Computed values

CsCl-type IrGa in Pm-3m by r²SCAN → mean Bader basin volume (Ir) 17.9 Å³, mean Bader basin volume (Ga) 9.8 Å³
tetragonal CoAl2 in P4/mmm, no. 123 by r²SCAN → interband ε2 (3 eV) 8.0, interband ε2 (5 eV) 13
cubic Cr2Al3 in P4_132, no. 213 by r²SCAN+SOC → orbital moments (spins along a, Cr) -0.010 μB
hexagonal Pd3Zn3Al2 in P-62m, no. 189 by r²SCAN → mean Bader basin volume (Pd) 20.5 Å³, mean Bader basin volume (Zn) 13.6 Å³, mean Bader basin volume (Al) 7.0 Å³
Ca3EuV4O12 in Pm by r²SCAN+U → mean Bader basin volume (Ca) 11.3 Å³, mean Bader basin volume (Eu) 14.8 Å³, mean Bader basin volume (V) 6.8 Å³, mean Bader basin volume (O) 11.9 Å³
tetragonal Fe3Rh12Ga in P4/mmm, no. 123 by r²SCAN → calculated band gap 0.00 eV
monoclinic AlHCl4 in C2/c, no. 15 by r²SCAN+rVV10 → electrons per atom (filled shells, Al 3p) 1.5, electrons per atom (filled shells, H 1s) 0.5, band centre from the valence band top (filled shells, H 1s) -5.19 eV, electrons per atom (filled shells, Cl 3p) 5.4, band centre from the valence band top (filled shells, Cl 3p) -1.65 eV
PtCuZn2 in I4/mmm by r²SCAN → interband ε2 (0.5 eV) 34, interband ε2 (0.75 eV) 31, interband ε2 (1 eV) 36, interband ε2 (1.25 eV) 23, interband ε2 (1.5 eV) 15, interband ε2 (2 eV) 8.8